Computed values

We ran G₀W₀@r2SCAN on ScZrN2 (R-3m) and found that its τe at 2 eV (G₀W₀) is 6.8 fs, its inelastic mean free path (IMFP) of 2 eV electrons from G₀W₀ is 5.3 nm, its inelastic mean free path (IMFP) of 5 eV electrons from G₀W₀ is 1.0 nm, its G0W0 quasiparticle lifetime of holes 2 eV below the Fermi level is 5.5 fs and its hot-hole inelastic mean free path λh at 2 eV from one-shot GW is 4.0 nm.
When orthorhombic MgPd₂ (No. 62) is calculated with G₀W₀@r2SCAN, the τe at 2 eV (G₀W₀) is 9.6 fs, the inelastic mean free path (IMFP) of 2 eV electrons from G₀W₀ is 8.7 nm, the inelastic mean free path (IMFP) of 5 eV electrons from G₀W₀ is 1.71 nm, the G0W0 quasiparticle lifetime of holes 2 eV below the Fermi level is 4.7 fs and the hot-hole inelastic mean free path λh at 2 eV from one-shot GW is 0.8 nm.